Relaxed structures from a DFT study of the gas-phase protolysis Ti(CH3)Cl3 + (CH3)2NNH2 → Ti(CH3N(CH3)NH)(CH3)Cl2 + HCl

They can include metastable forms and fragments. Learned potentials proposed many of the starting structures.

A free molecule (3 C, 2 Cl, 10 H, 2 N and 1 Ti atoms, singlet), relaxed in ωB97X-D3(BJ):
18
pbc="F F F"
Ti 0.996 -0.852 0.239
C 2.76 0.012 0.824
H 3.178 0.663 0.041
H 2.653 0.568 1.767
H 3.433 -0.852 0.981
C -1.314 0.253 -1.651
H -1.796 1.239 -1.784
H -0.441 0.177 -2.309
H -2.03 -0.538 -1.912
N -0.883 0.08 -0.26
C -1.995 0.132 0.694
H -2.5 1.114 0.644
H -2.719 -0.66 0.454
H -1.608 -0.033 1.707
N 0.239 0.831 0.104
H 0.151 1.837 0.153
Cl 0.388 -2.094 1.985
Cl 1.488 -1.876 -1.677

The reactants' complex (3 C, 3 Cl, 11 H, 2 N and 1 Ti atoms, singlet), relaxed in ωB97X-D3(BJ):
20
pbc="F F F"
Ti 1.063 -0.894 0.938
C 1.318 -1.533 -0.999
H 1.635 -0.685 -1.624
H 0.372 -1.953 -1.37
H 2.097 -2.308 -0.995
Cl 2.5 0.895 0.965
Cl -0.686 -2.236 1.583
Cl 2.537 -2.193 1.972
C -1.839 0.059 -0.402
H -2.12 -0.836 0.164
H -1.787 -0.203 -1.467
H -2.584 0.862 -0.26
N -0.503 0.512 0.007
C -0.142 1.728 -0.733
H -0.906 2.513 -0.588
H 0.843 2.082 -0.413
H -0.091 1.465 -1.798
N -0.391 0.68 1.432
H -1.252 0.436 1.91
H -0.064 1.608 1.677
